First-principles data

With GGA-PBEsol, we obtain for ordered Sc0.25In0.25Al0.5N in Cmmm, No. 65 (P = 1.5 GPa) a theoretical energy gap of 1.9 eV.
Calculations on half-Heusler TiPtGe in F-43m (+1.2% shear strain between [001] and [110]) with PBEsol+DMFT yield a theoretical energy gap of 0.8 eV.
Calculations on Sn5Ge6C in P3m1, No. 156 with r²SCAN yield a theoretical energy gap of 0.0 eV.
Calculations on MgGeS3 in C2/c, No. 15 with r²SCAN0 yield a theoretical energy gap of 3.4 eV.